* wurtzite indium phosphide in No. 186, -4.5% biaxial strain in the (10-10) plane, other dimensions held: GFN1-xTB (tight binding) energy difference ΔE with respect to the unstrained lattice 60.38 meV/atom, average in-plane normal stress (+ tensile, − compressive) -8.872 GPa
* trigonal Cs₂CoS₂F in No. 164, +2.25% uniaxial strain along [0001], other dimensions held: DFT (LDA) energy difference ΔE with respect to the unstrained lattice 3.781 meV/atom, uniaxial normal stress (compression negative) 2.569 GPa